First-principles data

Within transition-state theory with Eckart tunneling on CCSD(T)//ωB97X-D3(BJ), the exchange reaction GeH4(g) + Al(CH3)3(g) → GeH3CH3(g) + AlH(CH3)2(g) (remark: not checked against measurements; its basis overbinds saddles with such heavy atoms, so the barrier is probably too low) is found to have a log10 of the rate constant in cm³ molecule⁻¹ s⁻¹ (100 °C, high-pressure limit) of -30.4, a log10 of the rate constant in cm³ molecule⁻¹ s⁻¹ (200 °C, high-pressure limit) of -26.8, a log10 of the rate constant in cm³ molecule⁻¹ s⁻¹ (300 °C, high-pressure limit) of -24.4 and a log10 of the rate constant in cm³ molecule⁻¹ s⁻¹ (400 °C, high-pressure limit) of -22.7. the exchange reaction TiF4(g) + SiH(CH3)3(g) → TiHF3(g) + SiF(CH3)3(g) was studied in transition-state theory with Eckart tunneling on r²SCAN-D4//ωB97X-D3(BJ) (remark: not checked against measurements), where its log10 of the rate constant in cm³ molecule⁻¹ s⁻¹ (100 °C, high-pressure limit) equals -26.1, its log10 of the rate constant in cm³ molecule⁻¹ s⁻¹ (200 °C, high-pressure limit) equals -23.5, its log10 of the rate constant in cm³ molecule⁻¹ s⁻¹ (300 °C, high-pressure limit) equals -21.9 and its log10 of the rate constant in cm³ molecule⁻¹ s⁻¹ (400 °C, high-pressure limit) equals -20.7. Within transition-state theory with Eckart tunneling on ωB97M-V//ωB97X-D3(BJ), the gas-phase reaction Hf(CH3O)(MeCp)2(CH3) + Si(OH)(NH2)3 → Hf(OSi(NH2)3)(MeCp)2(CH3) + CH3OH (second reactant: a molecular model of a silanol on nitride; surface modeled: silicon nitride) (remark: not checked against measurements; overstated, as the saddle lies below the reactants) is found to have a log10 of the rate constant in cm³ molecule⁻¹ s⁻¹ (100 °C, high-pressure limit) of -16.2, a log10 of the rate constant in cm³ molecule⁻¹ s⁻¹ (200 °C, high-pressure limit) of -16.5, a log10 of the rate constant in cm³ molecule⁻¹ s⁻¹ (300 °C, high-pressure limit) of -16.6 and a log10 of the rate constant in cm³ molecule⁻¹ s⁻¹ (400 °C, high-pressure limit) of -16.7. Within transition-state theory with Eckart tunneling on PW6B95-D3(BJ)//ωB97X-D3(BJ), the addition VOCl3(g) + H2(g) → VH(OH)Cl3(g) (remark: not checked against measurements; may be far slower at low pressure) is found to have a log10 of the rate constant in cm³ molecule⁻¹ s⁻¹ (100 °C, high-pressure limit) of -38.4, a log10 of the rate constant in cm³ molecule⁻¹ s⁻¹ (200 °C, high-pressure limit) of -33.1, a log10 of the rate constant in cm³ molecule⁻¹ s⁻¹ (300 °C, high-pressure limit) of -29.5 and a log10 of the rate constant in cm³ molecule⁻¹ s⁻¹ (400 °C, high-pressure limit) of -26.9.